Computed values

Q: What does HSEsol give for a sheet of WMo3O12 (+2% uniaxial strain in its plane, at right angles to a shortest lattice vector, other dimensions held) (remark: doubtful)?
A: The ionization potential is 9.1 eV.